First-principles data

C7H7FN2S (space group P-1), external pressure of 2 GPa / HSE06+D3 / density: 1.705 g/cm³ / mean distance to the nearest neighbour: 1.157 Å / mean distance from the F site to its first shell of neighbours: 1.355 Å
Hf3MnPd12 (space group P4/mmm), applied [001]–[110] shear of +4.5% / HISS / net magnetic moment: 0.30 μB/atom
Cu2CdSiS2Te2 (space group C2) / GGA-PBEsol / median energy of the optical transitions: 3.733 eV / hole mass (harmonic mean over directions): 0.220 m_e
BrF3Rb4 (space group Pmmm) / SOGGA11 / mean electron effective mass: 0.57 m_e